DFT results

DD-PBE0 on HSE06 geometries predicts that Hf on Al's site next to La on Al's site in α-Al2O3 [R-3c] (charge 0, spin 1/2, about C3 symmetry, nucleus: La with 9 O at 2.16 to 2.98 Å, part of the defect, 3.0 Å from the atom with the most spin) (remark: hardly checked against measurements for such a metal; the isotropic part lacks core polarization) has an isotropic hyperfine constant a_iso of ¹³⁹La of 19.3 MHz and a ¹³⁹La dipolar hyperfine term A_dip (A∥ = A_iso + 2A_dip) of 4.57 MHz.
r2SCAN on HSE06 geometries gives an antimony atom occupying a lanthanum lattice site in A-La2O3 (charge -1, spin 1/2, about Cs symmetry, nucleus: La with 7 O at 2.34 to 2.77 Å, 4.03 Å from the atom with the most spin, mean of 2 alike) (remark: this charge is never the stable one; the isotropic part lacks core polarization) an isotropic hyperfine constant a_iso of ¹³⁹La of 25.2 MHz and a ¹³⁹La dipolar hyperfine term A_dip (A∥ = A_iso + 2A_dip) of 3.03 MHz.
r2SCAN on HSE06 geometries gives La on Hf's site next to interstitial H in HfSiO4 [I41/amd] (charge -1, spin 1/2, about C1 symmetry, nucleus: La with 8 O at 2.31 to 2.50 Å and 1 H at 2.62 Å, part of the defect, 2.62 Å from the atom with the most spin) (remark: this charge is never the stable one; the isotropic part lacks core polarization) an isotropic hyperfine constant a_iso of ¹³⁹La of -21.1 MHz and a ¹³⁹La dipolar hyperfine term A_dip (A∥ = A_iso + 2A_dip) of -0.46 MHz.
r2SCAN on HSE06 geometries gives a lanthanum–tungsten defect pair (La_{Hf}–W_{Hf}) in ordered Hf0.5Zr0.5O2 [#7] (polar orthorhombic phase, Hf and Zr in alternate (001) planes, charge -1, spin 1, about C1 symmetry, nucleus: La with 8 O at 2.23 to 2.92 Å, part of the defect, 3.68 Å from the atom with the most spin) (remark: hardly checked against measurements for such a metal; the isotropic part lacks core polarization) an isotropic hyperfine constant a_iso of ¹³⁹La of 1.23 MHz and a ¹³⁹La dipolar hyperfine term A_dip (A∥ = A_iso + 2A_dip) of 0.58 MHz.